{"compound": "AlV2C MAX phase", "system": "neutral Al antisite on the vanadium site, 32-atom supercell, elemental reference states", "method": "PBE", "remark": "doubtful: it includes the strain energy of another functional's geometry", "ΔEf [eV]": 1.5}